Q: What does RPBE ΔSCF on r²SCAN+rVV10 geometries give for a surface Cu atom (bonded to 9 Cu, and to O of the adsorbate; 0.1 Å above the adsorbate-free surface's top heavy atom) beside intact adsorbed EtOH on pristine Cu(111) (surface coverage 1.14 nm⁻²)?
A: The binding energy of the Cu 2p3/2 photoemission line (zero at the Fermi level, calibrated using one measured line) is 932.43 eV and the binding energy offset of the copper 2p3/2 photoemission peak from the substrate's own peak is -0.38 eV.